Calculated properties

Q: What does PET-MAD-S 1.6 (machine-learned potential) give for Ge5SnN8 (Pm)?
A: The formation energy is -0.08 eV per atom.

Task: estimate the r²SCAN result for Sr3Rh2S7 (I4/mmm, tetragonal) (remark: doubtful: it includes the strain energy of another functional's geometry).
Answer: formation energy -1.24 eV per atom